Calculated properties

| crystal | space group | method | magnetic moment per atom [μB/atom] |
|---|---|---|---|
| LaPd3Pt2 | P6/mmm | DFT-r2SCAN | 0.00 |
| AgCu3Rh4(SO4)8 | C2/m | DFT-HSE06 | 0.00 |
| In32TeSe32S15 | Imm2 | HSEsol | 0.00 |
| Ca2HfO4 | Pbam | r²SCAN+rVV10 | 0.00 |
| Sr2SnS4 | Ama2 | r²SCAN+rVV10 | 0.00 |
| YBi17Sc6O36 | P1 | r²SCANh | 0.00 |
| Ba4IrO6 | R-3c | DFT-r2SCAN | 0.00 |
| Bi16SnO19(SO3)7 | P1 | DFT-HSE06 | 0.00 |